DFT results

| formula | space group | system | functional | remark | result |
|---|---|---|---|---|---|
| titanium monosilicide | No. 62 | 0.2 at% Ti above stoichiometry | r2SCAN + transition-state theory with r2SCAN vibrations | this method missed its lab check on diffusion in compounds; leaves out a mechanism that could be faster; uses lower magnetic states in which it wasn't relaxed; a lower path may exist | activation energy for net-transport (non-tracer) diffusion of whole formula units along the b axis at 300 °C 1.54 eV; common logarithm of the b-axis net-transport diffusivity (not the tracer value) of whole formula units in cm²/s at 100 °C -26.0; common logarithm of the b-axis net-transport diffusivity (not the tracer value) of whole formula units in cm²/s at 300 °C -18.7; common logarithm of the b-axis net-transport diffusivity (not the tracer value) of whole formula units in cm²/s at 400 °C -16.7; Arrhenius prefactor for net mass transport of formula units along [010], non-tracer diffusivity 7e-06 cm²/s; ΔV* of the net-transport diffusivity of whole formula units (not tracer), along b 0.30 atomic volumes |
| O vacancy in amorphous In–Ga–Zn–O with a cation ratio In:Ga:Zn of 2:1:1 | - | S8 (171-atom structural model) | HISS | a learned potential made the glass; not checked against measurements | percolation threshold energy for long-range hopping above the most stable site, charge state +2 1.66 eV |
| GaAs (F-43m) at a substitutional Se doping level of 6.9×10²⁰ cm⁻³ (As-site dopant fraction x = 3.12%) | - | periodically repeated neutral dopants, lattice constants fixed at the undoped r2SCAN values, no SOC | HSE06 on r2SCAN geometries | this method missed its lab check | calculated E_g(doped) − E_g(undoped), taken between host-like band edges -0.051 eV |
| nitrogen–tantalum neutral-atom pair in isolation | - | lowest electronic state found, classical scattering, repulsive part of the potential, N projectile on a stationary Ta target, lab-frame energy | scalar-relativistic r2SCAN | not checked against measurements | elastic stopping cross section at 108 eV 37.7 eV Å²; elastic stopping cross section at 323 eV 70.9 eV Å²; elastic stopping cross section at 1077 eV 122 eV Å²; elastic stopping cross section at 3232 eV 175 eV Å² |
| ZrO2 in the polar orthorhombic Pca2₁ phase with Y on 12.5% of the cation sublattice, layered by filling adjacent cation planes ⊥ b in turn, and charge-compensating vacancies on 3.12% of O sites | - | Zr28Y4O62 supercell, cell shape and volume relaxed to zero stress | DFT (PBEsol) | the polar phase is strongly distorted | direction-averaged clamped-strain static permittivity 29.2; ⟨ε_∞⟩ 5.31; κ along the long axis a (static, fixed strain) 23.6; low-frequency dielectric constant along [010], clamped cell 29.2; static dielectric constant along the polar c axis at fixed strain 34.7 |
| hafnium zirconate | No. 7 | complex of H in an interstitial position and the O self-interstitial, orthorhombic (polar), (001) planes occupied alternately by Hf and Zr, defect charge +1, O site with CN = 3, C1 local symmetry | RPBE at r2SCAN's lattice | - | H–O bond length at the defect 0.977 angstrom; H...O separation between the hydrogen of the defect and the closest acceptor it points towards 2.096 angstrom; bond length r(O–O) in the defect center 1.458 angstrom |
| AlZr3 | No. 221 | Zr vacancy | r2SCAN + dilute-defect thermodynamics | this method missed its lab check on diffusion in compounds | effective formation energy at 300 °C in the stoichiometric crystal 2.15 eV; effective formation energy at 300 °C with 0.2 at.% excess Al 1.94 eV; effective formation energy at 300 °C with 0.2 at.% excess Zr 2.37 eV |
| low-k organosilicate glass (SiCOH) with a 1:3 CH3:Si ratio (Si30C10O55H30 supercell) | - | reaction Si-CH3 + NH3 → Si-NH2 + CH4 of one molecule with one Si-CH3 bond, attack at the Si of one SiO3C1 unit, 1.84 Å bond picked for low saddle-point energy, leaving C attached to 3 H and 1 Si at 107°, 113° and 114° to this bond | rev-vdW-DF2 on r2SCAN+rVV10 geometries | barely checked against measurements; the glass is a bond-switching model; probably about 0.2 eV too low, to judge by coupled cluster on molecules | transition-state energy relative to the gas-phase molecule and pristine glass 1.88 eV; barrier height from the molecule's lowest-energy configuration adjacent to the bond 1.91 eV |
| interstitial hydrogen near the interface between amorphous HfO2 and the underlying amorphous InGa3Zn2O8 | - | 3.3 Å into the amorphous InGa3Zn2O8 from interface 2, bonded to 1 O at charge +1, bonded to 1 O at charge -1, Fermi level at the VBM of amorphous InGa3Zn2O8, against H2 molecules | hybrid DFT (HSE06) | one site in one model; includes a wider rearrangement of the stack; not converged with the cell's size; its depth differs with its charge; not checked against measurements | ΔE_f, charge state +1 -3.49 eV |
| rutile TiO2 with 1 Al_Ti and 1 H_i per 8-f.u. cell | - | coherent (101) epitaxy on MoO2, most stable of the configurations tested, P1, ideal rutile setting, single-domain state at 0 K, strain held fixed | DFT (PBEsol) | the same calculation in r2SCAN+rVV10 missed its lab check; for one orientation of the dopants; the cell is polar, so this may be a frozen ferroelectric's response; r2SCAN+rVV10 missed a lab check of how strain shifts anatase's soft mode; undoped rutile TiO2 comes out much too soft | through-thickness polarization induced by a 1 MV/cm field (polarity with the stronger response) 6.61 μC/cm²; out-of-plane energy storage density at 1 MV/cm (softer polarity) 3.31 J/cm³ |
| Cu in place of one Ta atom 4.2 Å below the Si-terminated TaSi2(10-12) surface | - | - | RPBE on rescaled rev-vdW-DF2 geometries | the same calculation in rev-vdW-DF2 missed its lab check on pure metals | Cu_Ta defect formation energy with chemical potentials from solid Cu and solid Ta 3.25 eV |
| α-quartz silicon dioxide | - | Ir in an interstitial position, charge +1, spin 1, about C2 symmetry, nucleus: O with 2 Si at 1.61 Å, 3.45 Å from the atom with the most spin, mean of 2 alike | r2SCAN on HSE06 geometries | in a test radical the isotropic part was over 25% off the all-electron value | ¹⁷O Fermi contact term -1.32 MHz; uniaxial hyperfine constant b of the oxygen-17 nucleus (A∥ = a + 2b) -0.60 MHz |